Computed values

Formula & Symmetry & Functional & Remark & Result \\
\hline
Cu2FeAlS4 & I-42m & r²SCAN & - & largest atomic moment 3.52 μB; magnetisation 0.00 T; lead of parallel spins over the best other order -55 meV per magnetic atom \\
Li$_{6}$Mn$_{2}$ON$_{2}$S & P4mm & r²SCAN & - & largest atomic moment 3.43 μB; magnetisation 0.00 T; lead of parallel spins over the best other order -906 meV per magnetic atom \\
Er$_{4}$Mn$_{3}$Ni$_{13}$B$_{4}$ & Amm2 & r²SCAN & 4f moments left out & largest atomic moment 3.36 μB; magnetisation 0.00 T; size of the spin polarisation at Fermi level 0.00 %; lead of parallel spins over the best other order -77 meV per magnetic atom \\
TiCrCuAl & F$\bar{4}$3m & PBEsol & - & largest atomic moment 0.47 μB; magnetisation 0.12 T; size of the spin polarisation at Fermi level 56 %; lead of parallel spins over the best other order 7 meV per magnetic atom \\
Pt$_{3}$RhO$_{5}$ & P$\bar{3}$m1 & r²SCAN & the magnetic order is undecided & largest atomic moment 0.16 μB; magnetisation 0.04 T; size of the spin polarisation at Fermi level 65 % \\
CuTiO$_{2}$ & Pmm2 & r2SCAN+U & - & largest atomic moment 0.51 μB; magnetisation 0.00 T; size of the spin polarisation at Fermi level 0.00 %; lead of parallel spins over the best other order -68 meV per magnetic atom \\
Cu2SiO4 & I-42m & r²SCAN & - & largest atomic moment 0.68 μB; magnetisation 0.00 T; lead of parallel spins over the best other order -16 meV per magnetic atom \\
copper pyrophosphate (Cu$_{2}$P$_{2}$O$_{7}$) & P$\bar{1}$ & r2SCAN+rVV10 & - & largest atomic moment 0.72 μB; magnetisation 0.00 T; lead of parallel spins over the best other order -11 meV per magnetic atom \\
SrMn$_{2}$Co$_{2}$Al$_{2}$Ge$_{2}$ & P4mm & r²SCAN & the magnetic order is undecided & largest atomic moment 3.45 μB; magnetisation 0.00 T; size of the spin polarisation at Fermi level 0.00 %; lead of parallel spins over the best other order -65 meV per magnetic atom \\
technetium dioxide (TcO$_{2}$) & P4$_{2}$/mnm & r²SCAN & - & largest atomic moment 1.58 μB; magnetisation 0.00 T; lead of parallel spins over the best other order -222 meV per magnetic atom \\
FeRhPd6 & Fm-3m & r²SCAN & - & largest atomic moment 3.63 μB; magnetisation 0.68 T; size of the spin polarisation at Fermi level 69 %; lead of parallel spins over the best other order 97 meV per magnetic atom \\
TiW$_{2}$O$_{7}$ & P2$_{1}$ & r2SCAN+U+rVV10 & the magnetic order is undecided & largest atomic moment 0.96 μB; magnetisation 0.21 T; lead of parallel spins over the best other order 0.0 meV per magnetic atom \\